Simulation summary

Crystal & Space group & System & Method & Result \\
\hline
Ti$_2$TaNbO$_8$ & Immm & - & LAK & magnetization M 0.17 Bohr magnetons per atom \\
1T-PtS$_2$ & P-3m1 & Te$_{S}$, substituted fraction x = 1/18 & rev-vdW-DF2 & lattice parameter along the a axis 3.601 Å; c-axis length 5.109 Å; average distance from the dopant site to its 3 nearest neighbors 2.625 Å; volume change per atom 3.256 % \\
LaCo$_4$Zn & P-6m2 & - & PET-OMat-S (machine-learned potential) & atomic volume 15.0 Å³ per atom \\
YLuF6 & P2/m & - & HSE06@PBE & calculated max. energy gap near E$_F$ 9.892 eV; calculated energy gap between occupied and unoccupied states 9.892 eV \\